Computed values

r²SCAN run on monoclinic KYSiS4 [P2_1], T/K = 600 finished: cutoff frequency for 50% of the phonon heat transport = 39 cm⁻¹, cutoff frequency for 90% of the phonon heat transport = 184 cm⁻¹
r²SCAN run on tetragonal BaBi2Al4O12 [I4/m], T/K = 300 finished: cutoff frequency for 50% of the phonon heat transport = 56 cm⁻¹, cutoff frequency for 90% of the phonon heat transport = 171 cm⁻¹